Computed values

AsBr₂SbSn₄ (P2/m, monoclinic) was studied in N12-SX, where its average volume per atom equals 30 Å^3/atom.
Ba2PCl (R-3m) was studied in DFT (PBEsol) (remark: without LO-TO splitting), where its top zone-centre optical mode equals 222 cm^-1.